First-principles data

formula	symmetry	case	theory	principal ¹³C hyperfine value (smallest in size) [MHz]	principal ¹³C hyperfine value (middle in size) [MHz]	principal ¹³C hyperfine value (largest in size) [MHz]	core-polarization part of the isotropic ¹³C hyperfine coupling [MHz]
4H-SiC	P63mc	F–P defect pair (F_C–P_C), 4H polytype, charge +1, spin 1/2, on the quasi-cubic site of C and the quasi-cubic site of C, about C1 symmetry, nucleus: C with 4 Si at 1.86 to 1.90 Å, 1.86 Å from the atom with the most spin	HSE06 hybrid DFT	33.0	34.5	48.0	-3.51
C	Fd-3m	S–C defect pair (S_C–C_i), charge +1, spin 1/2, about C1 symmetry, nucleus: C with 3 C at 1.33 to 1.44 Å, part of the defect and with the most spin	HSE06 hybrid DFT	9.68	11.6	247	-94.2
diamond-cubic Ge	-	C–N defect pair (C_Ge–N_Ge), at the measured lattice, charge 0, spin 1/2, about C3v symmetry, nucleus: C with 3 Ge at 1.99 Å, part of the defect and with the most spin	HSE06 hybrid DFT	44.9	44.9	214	-68.6
corundum (Al2O3)	-	C–Si defect pair (C_Al–Si_Al), charge +1, spin 1/2, about C3 symmetry, nucleus: C with 3 O at 1.39 Å, part of the defect and with the most spin	HSE06 hybrid DFT	303	303	544	-88.0
beta-Ga2O3	-	C–Ca defect pair (C_O–Ca_Ga), charge 0, spin 1/2, on the O site with 3 Ga at a mean 1.91 Å and the Ga site with 6 O at a mean 2.00 Å, about C1 symmetry, nucleus: C with 1 O at 1.42 Å, 2 Ga at 1.95 to 2.06 Å and 1 Ca at 2.58 Å, part of the defect and with the most spin	HSE06 hybrid DFT	25.2	30.6	230	-77.8
α-quartz SiO2	-	C–Hf defect pair (C_Si–Hf_Si), charge +1, spin 1/2, about C1 symmetry, nucleus: C with 3 O at 1.25 to 1.30 Å, part of the defect, 2.6 Å from the atom with the most spin	HSE06 hybrid DFT	-1.20	-1.41	1.83	0.04